Simulation summary

With r2SCAN meta-GGA, we obtain for Al6Co5Li (Cmmm) a R at λ = 450 nm of 34 %, a R at λ = 550 nm of 43 %, a R at λ = 633 nm of 53 % and a R at λ = 650 nm of 53 %.
Calculations on ZnAgLi2F6 (P1) with r2SCAN meta-GGA yield a mean-field ordering temperature of 7.2 K, a Weiss temperature θ_W of -4.9 K, an energy span of the magnon dispersion of 4.7 meV, a maximum magnon velocity v_max of 3.0 km/s and a spin-wave velocity along the slowest direction of 0.33 km/s.
Calculations on Ga2Mg6Sr (P4/mmm) with r2SCAN meta-GGA yield an optical absorption per unit volume of a small spherical particle in water between 400 and 700 nm of 12 μm²/μm³ and an optical absorption per unit volume of a small spherical particle in water between 700 and 1350 nm of 3.5 μm²/μm³.
Calculations on C8H7N3O (P21/c) with r2SCAN+rVV10 yield an atomic volume of 9.3 Å^3/atom.
With r2SCAN meta-GGA, we obtain for Ga2Ni6Dy3 (Im-3m) an Im ε_inter at ħω = 3 eV of 11 and an Im ε_inter at ħω = 5 eV of 6.9.
Calculations on SnAgTi2 (P4/mmm) with r2SCAN meta-GGA yield a K_0 of 113 GPa.
With r2SCAN meta-GGA, we obtain for Ag2OF2 (C2/m) a d_NN(O–O) of 1.25 Å, a distance between the nearest silver and oxygen atoms of 2.31 Å and a distance between the nearest silver and fluorine atoms of 2.38 Å.
Calculations on ZnAuYb (Pnma) with r2SCAN meta-GGA yield a mean Bader atomic volume of ytterbium of 16.5 Å³, a mean Bader atomic volume of gold of 27.9 Å³ and a mean Bader atomic volume of zinc of 16.6 Å³.
With r2SCAN meta-GGA, we obtain for CdHg2F6 (P42/mnm) a distance between the nearest cadmium and fluorine atoms of 2.21 Å and a distance between the nearest mercury and fluorine atoms of 2.26 Å.
Calculations on CeRbTeS (R3m) with r2SCAN+rVV10 yield a distance to the convex hull of 28 meV/atom, an energy of cohesion of 4.56 eV atom⁻¹, a volumetric mass density of 4.66 g/cm³ and a SOC-corrected formation energy of -1.864 eV atom⁻¹.
With r2SCAN meta-GGA, we obtain for Sn4AlPd2 (R-3m) a palladium electric field gradient (V_zz) of 0.25 ×10²¹ V/m², a η of the EFG at Pd of 0.00, a Pd NQCC (absolute value) of 3.98 MHz, a highest NQR transition frequency for Pd of 1.19 MHz, an aluminum electric field gradient (V_zz) of -3.29 ×10²¹ V/m² and a η of the EFG at Al of 0.00.
Calculations on Co7B3 (P63mc) with r2SCAN meta-GGA yield an unscreened plasma frequency of 3.21 eV, a v_F,rms of 2.81 ×10⁵ m/s, a ρ_0 × λ of 17.1 ×10⁻¹⁶ Ω m², an ω_p,min of 2.67 eV, a largest principal plasma frequency of 4.07 eV and a resistivity–mean free path product along the best axis of 12.0 ×10⁻¹⁶ Ω m².
Calculations on YScO3 (P63cm) with HSE06 hybrid DFT yield a calculated band gap of 4.87 eV. Experimentally, YScO3 (phase not stated) has a band gap of 5.8 eV (film, co-sputtered on Ge).
Calculations on Cu2RaO2 (I41/amd) with r2SCAN meta-GGA yield an in-plane (ab) hole effective mass of 3.3 m₀ and a c-axis hole mass m_h,c of 0.56 m₀.
With r2SCAN with spin–orbit coupling, we obtain for Rb2NaInAs2 (Ibam) a valence-band spin splitting Δ_v of 0.00 meV, a valence-band spin-splitting strength α_v of 0.00 eV Å, a spin splitting Δ_CB of 0.00 meV and a linear spin-splitting coefficient of the conduction band of 0.00 eV Å.
Calculations on AlZnPd4Zr2 (P-3m1) with r2SCAN meta-GGA yield a L* value of 71, a CIELAB red-green coordinate a* of -6, a b* (CIELAB color) of -6 and a C* (CIELAB color) of 9.
Calculations on Cu5Zn7Ga (Imm2) with r2SCAN meta-GGA yield an E_form of -0.04 eV atom⁻¹.
Calculations on W4YO12 (Fmmm) with r2SCAN+U yield an unscreened plasma frequency of 2.89 eV, a v_F,rms of 6.15 ×10⁵ m/s, a ρ_0 × λ of 38.8 ×10⁻¹⁶ Ω m², an ω_p,min of 2.20 eV, a largest principal plasma frequency of 3.89 eV and a resistivity–mean free path product along the best axis of 22.9 ×10⁻¹⁶ Ω m².
Calculations on FeScC2 (Amm2) with r2SCAN meta-GGA yield an E_form of -0.26 eV atom⁻¹.
Calculations on Al5Fe3 (P4/mmm) with r2SCAN meta-GGA yield a total magnetic moment per atom of 0.00 Bohr magnetons per atom.
With HSE06 hybrid DFT, we obtain for Li6CrO5Br (I-4m2) a calculated band gap of 2.33 eV.
Calculations on Ir2LaSi2N (I4/mmm) with r2SCAN meta-GGA yield a L* value of 65, a CIELAB red-green coordinate a* of 0.00, a b* (CIELAB color) of 0.00 and a C* (CIELAB color) of 0.00.
With r2SCAN meta-GGA, we obtain for CdHg2 (I4/mmm) a reflection dip wavelength λ_dip of 480 nm and a dip reflectivity R_dip of 63 %.
Calculations on GaCuI4 (I-4) with HSE06 hybrid DFT yield a calculated band gap of 2.76 eV.
With r2SCAN meta-GGA, we obtain for Zn4AuMn (P6/mmm) a N_3d(E_F) of Mn in states/(eV·Mn atom) of 0.44, a N_5d(E_F) of Au in states/(eV·Au atom) of 0.074 and a N_3d(E_F) of Zn in states/(eV·Zn atom) of 0.005.
Calculations on Sn8Co7 (P2/m) with r2SCAN meta-GGA yield an electron occupation of the 3d subshell per cobalt atom of 8.0, a Co 3d-band center vs. E_F (occupied states) of -1.94 eV, an electron occupation of the 5s subshell per tin atom of 1.5, a Sn 5s-band center vs. E_F (occupied states) of -7.64 eV, an electron occupation of the 5p subshell per tin atom of 2.7 and a Sn 5p-band center vs. E_F (occupied states) of -3.64 eV.
Calculations on Cs2LaBiSe4 (P2/m) with r2SCAN+rVV10 yield an effective mass of electrons of 0.37 m₀.
With r2SCAN+U, we obtain for MnSbO4 (I41md) a magnetic moment on the manganese atom of 3.40 μ_B.
With r2SCAN meta-GGA, we obtain for ordered Pd3In1.5Ga0.5 (P21/m) an E_form of -0.56 eV atom⁻¹.
With r2SCAN meta-GGA, we obtain for CuRhNi2Sc4 (R-3m) a Bader partial charge averaged over Sc sites of 1.51 e, a Bader partial charge averaged over Ni sites of -1.42 e, a Bader partial charge averaged over Rh sites of -1.91 e and a Bader partial charge averaged over Cu sites of -1.30 e.
Calculations on C6H24Ba2N2NiO24 (P-1) with r2SCAN+U+rVV10 shifted to the HSE06 gap yield a long-wavelength limit of the optical refractive index n_∞ of 1.59, an electronic dielectric constant of 2.51, a real part of the complex refractive index at 589 nm of 1.60, a Δn(λ → ∞) of 0.171, a birefringence Δn at 589 nm of 0.181 and an Abbe value of 55.
Calculations on Cu2BaCs2Cl6 (C2/m) with r2SCAN+rVV10 yield a mean Bader atomic volume of cesium of 40.2 Å³, a mean Bader atomic volume of barium of 27.1 Å³, a mean Bader atomic volume of copper of 15.7 Å³ and a mean Bader atomic volume of chlorine of 34.5 Å³.